Computed values

| formula | symmetry | measured | functional | remark | result |
|---|---|---|---|---|---|
| Pd2CaNa2 | Immm | - | r2SCAN | - | density ρ 4.32 g/cc; energy of cohesion 2.76 eV per atom; DOS at E_F 0.281 per eV per atom |
| manganese monosilicide | P4/mmm | MnSi (P213): band gap 0 eV (a metal, no gap) | r2SCAN | - | calculated band gap E_g 0.00 eV |
| Ag5Ga6O12 | I-4 | - | r2SCAN | - | K_0 97 GPa |
| Ti3Ge2Si | Pnma | - | r2SCAN | - | ΔE_f -0.68 eV per atom |
| MgCuLiSe2 | P3m1 | - | DD-r2SCANH with spin-orbit coupling | - | calculated band gap E_g 2.39 eV |
| ZnCuSi3N5 (001) surface | P2_1 | - | r2SCAN | - | E_surf 1.90 J m⁻² |
| Zr25Ni2Br48 (01-12) surface | R3m | - | r2SCAN+rVV10 | may be polar | E_surf 0.45 J m⁻² |
| GaGe2P | R3m | - | HSE06 | - | net spin moment 0.00 μB per atom |